Li2V2O3Te3 (R3) was studied in PBEsol, where its formation energy equals -1.3 eV/atom.

Within PET-OMAD-S (machine-learned potential), ScAlBN3 (No. 156) is found to have a formation energy of -1.1 eV/atom.

Within PBE+U, Eu2Cu6P5 (No. 139) is found to have a formation energy of -0.5 eV/atom.

CrBC (No. 187) was studied in PET-OMat-S (machine-learned potential), where its formation energy equals 0.2 eV/atom.

Within WC, BaSrZr2O6 (Fm-3m) is found to have a formation energy of -3.4 eV/atom.

Within PW91, B2 TiZn (No. 221) (relaxed from Pmma) is found to have a formation energy of -0.2 eV/atom.

Pb3ZnV2O9 (P-3m1) was studied in PBE+U, where its formation energy equals -1.9 eV/atom.

Within PBE, KP2BiSe6 (No. 4) is found to have a formation energy of -0.4 eV/atom.

Within PBEsol+D3(BJ), MgSnO2 (P4/nmm) (remark: doubtful: it includes the strain energy of another functional's geometry) is found to have a formation energy of -2.0 eV/atom.

W4CoAl7 (No. 44) was studied in MACE-MPA-0 (machine-learned potential), where its formation energy equals 0.0 eV/atom.

Mn2STe (Cm) was studied in MACE-MPA-0 (machine-learned potential) (remark: doubtful: it relaxed to a cell whose proportions differ from the given one's by over 8%), where its formation energy equals -0.3 eV/atom.

Within r²SCAN, AgInSTe (No. 5) (C2-ordered) (remark: doubtful: it includes the strain energy of another functional's geometry) is found to have a formation energy of -0.4 eV/atom.